Crystal & Space group & Case & Method & Remark & Result & measured \\
\hline
CdI2-type HfTe$_{2}$ & - & rhodium substitutional on hafnium (Rh$_{\mathrm{Hf}}$), 1 in every 9 substituted & DFT-LDA & - & density of states within about 0.4 eV of the Fermi energy 0.270 states/eV per atom & - \\
Mg2ZnO3 & P4/nmm & (100) surface, 9.0 Å film & PBEsol+D3(BJ) & - & EA 3.2 eV & - \\
YSc$_{2}$Pd$_{4}$In & R$\bar{3}$m, #166 & neutral antisite yttrium on the indium sublattice (Y$_{\mathrm{In}}$), 32-atom supercell, referenced to the pure elements & rev-vdW-DF2 & doubtful: it includes the strain energy of another functional's geometry & E$_{form}$ -0.1 eV & - \\
SrAu$_{2}$SiSe$_{4}$ & I222, #23 & (010)-oriented surface, t$_{film}$ = 19.3 Å & HISS & - & VBM depth below vacuum 6.1 eV & - \\
AgCu$_{2}$ & P$\bar{3}$m1, #164 & - & DFT-LDA & - & ΔE$_{f}$ 0.1 eV atom⁻¹ & - \\
Zr2Ru3PdSi3 & Amm2 & neutral Ru vacancy (site 2 of 2), 36-atom cell & DFT-LDA & - & density of states within about 0.4 eV of the Fermi energy 0.548 states/eV per atom & - \\
LiSc$_{2}$NbN$_{4}$ & Fmm2, #42 & oxygen substitutional on nitrogen (O$_{\mathrm{N}}$) (next to 1 Li, 1 Nb and 4 Sc), 1 in every 16 substituted & GGA-PBEsol & - & substitution energy -2.8 eV & - \\
Sc6BiO12 & R-3 & (10-11) surface, 11.9 Å film & SG4 & - & E$_{vac}$ − E$_{F}$ 6.3 eV & - \\
RbLiHgF6 & P312 & neutral Li interstitial, 27-atom cell, from the pure elements & r²SCAN & - & E$_{form}$ -6.5 eV & - \\
Y$_{6}$Al$_{2}$C & Fm$\bar{3}$m, #225 & - & r²SCAN & - & ΔE$_{f}$ -0.4 eV atom⁻¹ & - \\
ordered Mg$_{0.2}$Cd$_{0.8}$Te & R3m, #160 & - & SG4 & - & harmonic average of the effective mass of holes over crystal directions 0.197 m₀ & - \\
YbCo2 & Fd-3m & - & PBEsol+SOC & 4f moments left out & density of states within about 0.4 eV of the Fermi energy 1.230 states/eV per atom; maximum spin magnetic moment on a single atom 1.326 Bohr magnetons; magnitude of the largest atomic orbital magnetic moment 0.120 Bohr magnetons & - \\
CaPS$_{3}$ & P2$_{1}$/c, #14 & selenium substitutional on sulfur (Se$_{\mathrm{S}}$) (site 2 of 3), 1 in every 24 substituted & TASK & - & computed largest gap near E$_{F}$ 4.181 eV; computed E$_{LUMO}$ − E$_{HOMO}$ 4.181 eV & - \\
MnPt$_{8}$ & I4/mmm, #139 & nickel substitutional on platinum (Ni$_{\mathrm{Pt}}$) (next to 1 Mn and 11 Pt), 1 in every 24 substituted & r²SCAN & - & substitution energy 0.0 eV & - \\
Y$_{3}$TiGa$_{12}$ & P4/mmm, #123 & neutral antisite titanium on the yttrium sublattice (Ti$_{\mathrm{Y}}$) (site 1 of 2), 32-atom supercell, referenced to the pure elements & SCAN+rVV10 & doubtful: it includes the strain energy of another functional's geometry & E$_{form}$ 1.2 eV & - \\
Tb2Pd2In & P4/mbm & - & MACE-MPA-0 (machine-learned potential) & - & V/N 23 A^3/atom & - \\
Pd$_{4}$NiCuSn$_{2}$ & Pmmm, #47 & platinum substitutional on palladium (Pt$_{\mathrm{Pd}}$) (site 1 of 3), dopant: Pt, 12.5% & r²SCAN & - & density of states within about 0.4 eV of the Fermi energy 0.373 states/eV per atom & - \\
ordered ZnS$_{0.6}$Se$_{0.4}$ & R3m, #160 & phosphorus substitutional on sulfur (P$_{\mathrm{S}}$) (site 2 of 3), dopant: P, 11.1% & DFT-LDA & doubtful & net spin magnetisation per cell 0.000 Bohr magnetons; maximum spin magnetic moment on a single atom 0.000 Bohr magnetons & - \\
Mg$_{7}$In & P$\bar{6}$m2, #187 & - & PET-OMAD-S (machine-learned potential) & - & ΔE$_{f}$ 0.0 eV atom⁻¹ & - \\
Sc$_{2}$BiSe & R$\bar{3}$m, #166 & (10$\bar{1}$0)-oriented surface, t$_{film}$ = 6.9 Å & GGA-PBEsol & - & γ$_{surf}$ 0.8 J/m² & - \\
rh-In$_{2}$O$_{3}$ & - & yttrium substitutional on indium (Y$_{\mathrm{In}}$), 1 in every 12 substituted & r²SCAN & - & computed largest gap near E$_{F}$ 2.035 eV; computed E$_{LUMO}$ − E$_{HOMO}$ 2.035 eV & undoped In2O3 (corundum (α), R-3c): optical gap = 3.7 eV \\
InMnI$_{3}$ & - & (110) film, thickness t ≈ 8 Å (ordered-cell indices) & r²SCAN & not the ground state & computed E$_{gap}$ 2.0 eV & - \\
Sr$_{2}$GaTe$_{4}$ & P2$_{1}$/m, #11 & - & GGA-PBEsol & - & V/N 32 A^3/atom & - \\
hexagonal MgB$_{2}$ & - & niobium substitutional on magnesium (Nb$_{\mathrm{Mg}}$), 1 in every 8 substituted & AM05 & - & density of states within about 0.4 eV of the Fermi energy 0.282 states/eV per atom & - \\